{"compound": "fluorite cadmium difluoride", "system": "(110)-oriented surface, 21.0 Å thick layer", "method": "PBE0@PBE", "electron affinity [eV]": 3.68, "experiment": "CdF2 (fluorite, Fm-3m): electron affinity = 4 eV (single crystal, photoemission yield)"}